LDA run on orthorhombic Mn2Fe3Ni7 (F222, orthorhombic) (remark: doubtful: it includes the strain energy of another functional's geometry) finished: formation energy from the elements = 0.12 eV/atom
rVV10 run on monoclinic Pt3TeS5 (Cm, monoclinic), ultrathin sheet, 1 layer finished: formation energy from the elements = -0.31 eV/atom
PBEsol run on tetragonal Hf3Sb (I-4, tetragonal) finished: formation energy from the elements = -0.42 eV/atom
LDA run on monoclinic Ti3CuGa3 (C2/m, monoclinic) (remark: doubtful: it includes the strain energy of another functional's geometry) finished: formation energy from the elements = -0.39 eV/atom
r²SCAN run on hexagonal Ba2Al (P-62m, hexagonal) finished: formation energy from the elements = -0.09 eV/atom
r²SCAN run on Co4Ni5 (I4/mmm) finished: formation energy from the elements = -0.01 eV/atom
PET-MAD-S 1.6 (machine-learned potential) run on orthorhombic SrGa2Al (Pnma, orthorhombic) finished: formation energy from the elements = -0.49 eV/atom
r²SCAN run on orthorhombic La3Mn2N5 (Immm, orthorhombic) (remark: not the ground state; doubtful) finished: formation energy from the elements = -1.16 eV/atom